{"compound": "monoclinic As2Se3", "space_group": "No. 12", "system": "ε_[010] = -1%, uniaxial", "method": "HSE06+D3", "calculated band gap [eV]": 1.06, "experiment": "unstrained As2Se3 (amorphous): optical gap = 1.8 eV (bulk glass)"}
{"compound": "trigonal La2Al3LuO9", "space_group": "No. 156", "method": "SevenNet-0 (machine-learned potential)", "volume [Å³ per atom]": 12.0}
{"compound": "tetragonal PdAu6Sn", "space_group": "No. 139", "method": "PBEsol", "elastic constant C33 [GPa]": 186.7, "elastic constant C44 [GPa]": 49.71, "Poisson's ratio (Hill average)": 0.404, "longitudinal speed of sound in a polycrystal [km/s]": 3.463, "transverse speed of sound in a polycrystal [km/s]": 1.392, "elastic Debye temperature [K]": 181.9}
{"compound": "tetragonal YNiSi", "space_group": "No. 109", "method": "PBEsol", "formation energy [eV per atom]": -0.85}
{"compound": "tetragonal Au5Zn3", "space_group": "No. 123", "system": "(001)-plane biaxial strain: +1.5%", "method": "r2SCAN+D4", "density of states within about 0.2 eV of the Fermi level [states/eV per atom]": 0.225, "energy relative to the unstrained cell [meV/atom]": 2.155, "mean in-plane stress, positive in tension [GPa]": 1.655}
{"compound": "monoclinic NaO2I", "space_group": "No. 15", "method": "AM05", "remark": "doubtful: it includes the strain energy of another functional's geometry", "formation energy [eV per atom]": -0.75}
{"compound": "tetragonal SrCu2O2", "space_group": "No. 141", "system": "(110)-plane biaxial strain: +1.5%", "method": "PET-OMAD-S (machine-learned potential)", "energy relative to the unstrained cell [meV/atom]": 2.412, "mean in-plane stress, positive in tension [GPa]": 1.872}
{"compound": "orthorhombic ZnTe", "space_group": "No. 62", "system": "P = 2 GPa", "method": "HSE06", "calculated band gap [eV]": 1.79, "experiment": "ZnTe (F-43m) at ambient pressure: band gap = 2.26 eV (bulk)"}